compound  symmetry  system  functional  remark  result
polar orthorhombic (Pca21) HfO2 with Gd on 6.25% of the cation sites and F on 3.12% of the anion sites  -  stress-free, one quasi-random Hf30Gd2O62F2 cell, lowest unconstrained path found for polarization reversal in 32 formula units  r2SCAN  not checked against measurements  ferroelectric switching barrier 60.3 meV per formula unit
gaseous Se(vinyl)Cl  -  name: chloro(vinyl)selenium  binary-encounter-Bethe (BEB) theory on G0W0 levels//ωB97X-D3(BJ)  not checked against measurements  energy of the electron-impact ionisation cross-section maximum 66 eV
β-Si3N4(0001) with 6.0 NH2 and 6.0 NH per nm²  -  reaction N-H* + AlHMe2 → N-AlMe2* + H2 (first ligand exchange), 1.50 nm² cell  HSE06-D3(BJ)//r2SCAN+rVV10  -  calculated pre-reaction bandgap of the thin slab with surface states included 4.14 eV; highest occupied orbital energy E_HOMO of the unreacted slab (vacuum level at zero) -4.86 eV; slab LUMO energy relative to vacuum before the reaction step -0.72 eV; calculated gap between the highest occupied and lowest unoccupied levels of the thin slab at the transition state (surface states included) 4.60 eV; calculated final-state band gap Eg of the thin slab (with surface states, without any gas-phase product) 4.14 eV; highest occupied level of the slab relative to the vacuum level after the reaction and removal of any gaseous product -5.02 eV
the reaction cyclo[CH2CH2CH2CH2CH]* → cyclo[CH2CH2CH2CHCH]* + H* on Al/Ru-terminated RuAl(110)  -  -  harmonic transition-state theory on r2SCAN+rVV10//rev-vdW-DF2  the same calculation in rev-vdW-DF2 missed its lab check on barriers; the slab's lower magnetic state isn't used  log10(kf/s⁻¹) at 200 °C 13.0; log10(kf/s⁻¹) at 300 °C 13.1; log10(kf/s⁻¹) at 400 °C 13.1; log10 of the reverse rate constant in s⁻¹ at 300 °C, per site at unit coverages 8.0
AlN (aluminium nitride)  P6_3mc, No. 186  Na interstitial at the c-type screw TD, [0001] Burgers vector, [0001] line, energetically preferred core among those found, defect–defect distance along the line 10.0 Å  HSE06 on r2SCAN geometries  not checked against measurements  equilibrium charge state q at the dislocation core for EF = E_VBM + Eg/2 -1 e; most stable charge state in the bulk with the Fermi level at mid-gap 1 e; charge transition level ε(+1/-1) at the dislocation core, relative to the bulk VBM 2.72 eV; Fermi level above the bulk VBM at which the defect in the bulk changes between charge states +1 and -1 5.30 eV
amorphous In-Ga-Zn-O (In:Ga:Zn = 1:1:4)  -  O atom (of those within 4 Å) whose 1s level changes most at an O vacancy holding two H (charge 0)  r2SCAN  such values missed their lab check; a learned potential made the glass; some sites include a lasting rearrangement of the glass  mean magnitude of the ¹⁷O quadrupolar coupling constant C_Q over 6 sites 2.49 MHz; lowest absolute value of C_Q(¹⁷O) across 6 sites 1.99 MHz; max abs(C_Q) of ¹⁷O over 6 sites 3.15 MHz; variability (1 SD) in the magnitude of the ¹⁷O QCC (C_Q) across 6 sites 0.45 MHz
coherently strained Si0.5Ge0.5 on (001) silicon  -  Ge atom (bonded to 2 Si at 2.40 to 2.41 Å and 2 Ge at 2.43 to 2.44 Å; 3.9 Å from the defect's centre; 4.9 Å into the Si0.5Ge0.5 from the interface) at a Si vacancy (charge -1; spin moment 1 μB; 2.1 Å into the Si0.5Ge0.5 from the interface) in a stack  HSE06 ΔSCF  atoms' shifts narrowly missed their lab check; one small model of the interface; the mean of any spin-split line  Ge 2p core-level shift relative to the mean binding energy inside defect-free Si0.5Ge0.5 -0.28 eV
van der Waals bilayer of WSSe in AbA BcB registry with the S sides of its two S-W-Se layers facing each other  -  biaxial strain of -2%, stacking sequence read from the bottom up, capital letters denote anions  rev-vdW-DF2 with spin-orbit coupling  not checked against measurements  valence-band maximum (VBM) at Γ vs. vacuum above the slab -4.878 eV; projected weight of the highest-energy valence band state on layer 1 from the bottom 47 %; projected weight of the highest-energy valence band state on layer 2 from the bottom 53 %; conduction-band minimum (CBM) located 0.53 of the way from Γ to K, measured from the upper-surface vacuum level -3.825 eV; contribution of layer 1 from the bottom to the conduction band minimum 62 %; contribution of layer 2 from the bottom to the conduction band minimum 38 %
Si2H6* → 2 SiH3* at the Si-terminated Mo3Si(110) surface covered beforehand by 3.0 CO per square nanometre  -  1.35 nm² of surface per periodic cell  RPBE//rev-vdW-DF2  not checked against measurements; an adsorbate has partly split  reaction energy relative to isolated adsorbed species, without coadsorbate interactions -0.75 eV
amorphous In-Ga-Zn-O (In:Ga:Zn = 3:1:1)  -  16 O atoms (those within 4 Å of the defect) at an O vacancy with one H 2.7 Å away (charge -1; as H on metal; the missing O was bonded to 4 In; the metals nearest to the vacant site are In at 1.9 Å, In at 2.3 Å, In at 2.6 Å, In at 2.7 Å and In at 2.8 Å)  r2SCAN  not checked against measurements; a learned potential made the glass; it may ionize in a larger cell; metals trap two of the electrons, and in HSE06 such forms are almost never as stable as charge +1; without the cell's charged background, about 0.2 eV higher per unit of positive charge  mean O 1s binding energy shift in the initial-state approximation, relative to the same atoms without the defect -0.08 eV
decomposition of SiH3N(CH3)2* to SiH2N(CH3)2* + H* over silicon-terminated tetragonal MoSi2(112) with preadsorbed molybdenum (19.4 atoms/nm²)  -  1.24 nm² of surface per periodic cell  r2SCAN+rVV10//rev-vdW-DF2  the same calculation in rev-vdW-DF2 missed its lab check on clean surfaces' barriers; the surface itself rearranges; the layer rearranges into a lower form than its reference; the barrier may be far too high, as the top wasn't joined to the reactant; no saddle, as the path falls straight to the products; further bonds break past the saddle  E_max(proposed path) − E(gas-phase reactant) -3.67 eV
m-hafnium dioxide  -  W_Hf-C_O associate, charge -2, spin 1, on the O site with 4 Hf at a mean 2.20 Å, about C1 symmetry, nucleus: Hf with 6 O at 2.08 to 2.30 Å and 1 C at 2.10 Å, 3.88 Å from the atom with the most spin  DD-PBE0 on HSE06 geometries  -  ∫(ρ↑ − ρ↓) dV over the atom's Voronoi cell 0.056 electrons
alpha-quartz silicon(IV) oxide  P3_221, No. 154  P_Si-B_Si associate, total spin moment of 1 μB in the -1 charge state and 0 μB in the -2 charge state, with a metastable structure in the -2 charge state  HISS + one-dimensional multiphonon theory with HSE06 coupling  one charge is never the lowest (negative U); the pair isn't bound at some charges; the repulsion is overstated; such values missed their lab check badly, and real capture can be far faster  direct nonradiative multiphonon electron capture cross section at T = 300 K, initial charge state -1 1.5e-19 cm²
polar orthorhombic (Pca21) HfO2 with Sr on 6.25% of the cation sites and Nb on 12.5% of the cation sites  -  fully relaxed, single Hf26Nb4Sr2O64 SQS  r2SCAN  not checked against measurements  mean high-frequency relative permittivity 4.86
amorphous Ga-Zn oxide (Ga:Zn = 2:1)  -  Ga atom (bonded to 4 O; 3.44 Å from the defect) at an O vacancy with one H 3.6 Å away (charge -1; as H on metal; the missing O was bonded to 2 Ga and 1 Zn; the metals nearest to the vacant site are Ga at 1.5 Å, Ga at 1.6 Å, Zn at 2.1 Å, Ga at 3.2 Å and Ga at 3.2 Å)  r2SCAN  not checked against measurements; a learned potential made the glass; metals trap two of the electrons; includes a lasting rearrangement of the glass; without the cell's charged background, about 0.2 eV higher per unit of positive charge; with the core hole its sign may differ  initial-state Ga 1s core-level binding energy shift relative to the Ga average in the defect-free film 0.18 eV; Ga 1s binding energy shift without final-state effects, relative to the same atom in the absence of the defect 0.06 eV
a single Mn adatom on W(110) under 3% of biaxial tension  -  -  transition-state theory on RPBE with r2SCAN+rVV10's prefactor  not checked against measurements; functionals disagree on its spin  single-path hopping rate in the most favourable direction at 25 °C 4.9e+06 s⁻¹; single-path hopping rate in the most favourable direction at 100 °C 6.8e+07 s⁻¹; single-path hopping rate in the most favourable direction at 250 °C 1.4e+09 s⁻¹; single-path hopping rate in the most favourable direction at 400 °C 7.2e+09 s⁻¹
amorphous In-Zn mixed oxide with a molar In-to-Zn ratio of 1:2  -  Zn atom (bonded to 5 O; to 4 O without the defect; 2.34 Å from the defect) at interstitial H (charge +1; as a hydroxyl; nearest metals Zn at 2.3 Å, Zn at 2.5 Å, In at 2.7 Å, In at 2.7 Å and In at 2.7 Å)  HSE06 on r2SCAN geometries  such values missed their lab check; a learned potential made the glass  ⁶⁷Zn quadrupolar coupling constant C_Q -24.3 MHz
amorphous Ga-Zn mixed oxide with a molar Ga-to-Zn ratio of 1:2  -  Zn atom (bonded to 4 O; 2.62 Å from the defect) at an O vacancy holding two H (charge +2; as one H on metal and a hydroxyl; the missing O was bonded to 2 Ga and 1 Zn; nearest metals Ga at 1.9 Å, Ga at 1.9 Å, Ga at 2.9 Å, Zn at 3.0 Å and Zn at 3.3 Å)  HSE06 on r2SCAN geometries  such values missed their lab check; a learned potential made the glass; the sign means little, as η is near 1  ⁶⁷Zn quadrupolar coupling constant C_Q -29.3 MHz
Cu (copper)  Fm-3m, No. 225  Ag randomly substituted for Cu, 5.8 for every 100 atomic sites of the perfect crystal  PBEsol  -  typical dNN(Ag–Ag) 3.26 Å; typical shortest Ag–Cu distance for each Ag atom 2.56 Å; typical dNN(Cu–Cu) 2.49 Å
a shorted capacitor of polar (Pca21) HfO2 (001) between W(110) electrodes  -  8 cation planes thick, bcc W strained to fit the film, abrupt single-domain model, polarization counted from cubic fluorite, with 1/2 H added for each outermost cation at its top interface  LDA on r2SCAN+rVV10 geometries  not checked against measurements  Δ[(φn,top + φn,bottom)/2] between polarization states (up − down) -0.14 eV; ΔE (Pup state minus P_down state) -0.11 J m⁻²
single Co adatom on Al(111) with Ti in a quarter of its top layer  -  -  transition-state theory on r2SCAN+rVV10  not checked against measurements; the adatom is metastable, as it's lower once it enters or rearranges the surface; functionals disagree on its spin; the added element's arrangement is assumed  single-path hopping rate in the most favourable direction at 25 °C 2e+08 s⁻¹; single-path hopping rate in the most favourable direction at 100 °C 1.3e+09 s⁻¹; single-path hopping rate in the most favourable direction at 250 °C 1.1e+10 s⁻¹; single-path hopping rate in the most favourable direction at 400 °C 3.5e+10 s⁻¹
gaseous Cr(CO)4(NH3)⁺  -  cation of: amminetetracarbonylchromium  ωB97M-V//ωB97X-D3(BJ)  a ground state's spin is unsure  ground-state spin multiplicity (2S + 1) 4
2H-molybdenum(IV) telluride  P6_3/mmc, No. 194  Bi_Mo defect  HSE06  -  r_min(Bi–Te), charge state q = +1 2.91 Å; displacement of Bi from the lattice site in charge state +1 0.14 Å; r_min(Bi–Te), charge state q = 0 2.94 Å; displacement of Bi from the lattice site in charge state 0 0.08 Å; r_min(Bi–Te), charge state q = -1 2.92 Å; displacement of Bi from the lattice site in charge state -1 0.30 Å
In2O3 in the amorphous state  -  In atom (with a share of the trapped electrons; neighbours O at 2.07, 2.11, 2.26 and 2.28 Å; nearest metal In at 3.14 Å; 1.95 Å from the defect) at an O vacancy (charge 0; the missing O was bonded to 4 In; nearest metals In at 2.0 Å, In at 2.2 Å, In at 2.5 Å, In at 2.5 Å and In at 3.4 Å)  r2SCAN  not checked against measurements; a learned potential made the glass; it may ionize in a larger cell; with the core hole its sign may differ  initial-state In 1s core-level binding energy shift relative to the In average in the defect-free film 0.18 eV; In 1s binding energy shift without final-state effects, relative to the same atom in the absence of the defect 0.30 eV